DFT results

Crystal & Symmetry & System & Theory & Remark & Result \\
\hline
β-silicon nitride & - & chromium dopant on a silicon site, charge -1, spin 3/2, about Cs symmetry, nucleus: Si with 4 N at 1.68 to 1.75 Å, 3.01 Å from the atom with the most spin & DD-PBE0 on HSE06 geometries & - & atomic spin population (Voronoi partitioning) 0.006 electrons \\
diamond cubic Si & Fd-3m & Sn on Si's site next to interstitial C, charge +1, spin 1/2, about Cs symmetry, nucleus: C with 3 Si at 1.78 to 1.83 Å, part of the defect and with the most spin & DD-PBE0 on HSE06 geometries & sensitive to the k-mesh & atomic spin population (Voronoi partitioning) 0.451 electrons \\
m-hafnium oxide & - & sulfur dopant on an oxygen site, charge -1, spin 1/2, on the O site with 3 Hf at a mean 2.08 Å, about C1 symmetry, nucleus: Hf with 6 O at 2.14 to 2.26 Å and 1 S at 2.39 Å, with the most spin & r²SCAN on HSE06 geometries & - & atomic spin population (Voronoi partitioning) 0.293 electrons \\
alpha-quartz silica & P3_221 & silver dopant on a silicon site, charge -2, spin 1/2, about C2 symmetry, nucleus: Si with 4 O at 1.56 to 1.65 Å, 3.16 Å from the atom with the most spin, mean of 2 alike & r²SCAN on HSE06 geometries & - & atomic spin population (Voronoi partitioning) 0.004 electrons \\
zinc-blende SiGe & - & fluorine at an interstitial site next to a germanium-site vacancy, an ordered alloy, charge -1, spin 1, about Cs symmetry, nucleus: Si with 4 Ge at 2.40 to 2.42 Å, 2.42 Å from the atom with the most spin, mean of 2 alike, the higher in isotropic coupling's size of 2 such & DD-PBE0 on HSE06 geometries & - & atomic spin population (Voronoi partitioning) 0.054 electrons \\
4H-silicon carbide & P6_3mc & silicon self-interstitial, 4H polytype, charge -1, spin 1/2, about C1 symmetry, nucleus: Si with 2 C at 1.84 to 1.87 Å and 4 Si at 2.04 to 2.55 Å, part of the defect, 2.04 Å from the atom with the most spin & PBEsol on HSE06 geometries & this charge is never the stable one & atomic spin population (Voronoi partitioning) 0.039 electrons \\
monoclinic IGZO & P2/m & phosphorus dopant on an oxygen site, Ga and Zn ordered in rows, charge +2, spin 1/2, on the O site with 2 Ga and 2 Zn at a mean 2.03 Å, about C1 symmetry, nucleus: P with 1 O at 1.61 Å, 1 Zn at 2.30 Å and 2 Ga at 2.32 Å, part of the defect and with the most spin & DFT-HSE06 & this charge is never the stable one & atomic spin population (Voronoi partitioning) 0.493 electrons; site-projected net spin of s character (PAW sphere) 0.011 electrons; p contribution to the site's PAW-sphere spin magnetisation 0.298 electrons; d-orbital spin population in the atom's PAW sphere 0.013 electrons \\
cubic indium phosphide & F-43m & phosphorus self-interstitial, charge 0, spin 1/2, about Cs symmetry, nucleus: P with 4 In at 2.52 to 2.56 Å, 4.16 Å from the atom with the most spin, mean of 2 alike & PBEsol on HSE06 geometries & - & atomic spin population (Voronoi partitioning) 0.012 electrons \\